DFT results

Compound  Symmetry  System  Method  Result  experimental value
tantalum niobium vanadium nitride TaNbVN3  P3m1, no. 156  +2% strain applied along the [1-100] axis  PW91  calculated E_gap 0.00 eV  -
Zr2TlC  P63/mmc  -  PBEsol  cell volume per atom 18.1 Å³ per atom  -
zincblende zinc sulphide  F-43m, no. 216  under 1.5 GPa  PBEsol  static k value 8.8  ZnS (β, F-43m) at ambient pressure: static permittivity = 8.6 (300 K)
ordered Si0.5Ge0.25Sn0.25  Pmma, no. 51  +1.6% strain applied along the [100] axis  PW91  N(E) within ~0.2 eV of EF 0.093 states/eV per atom  -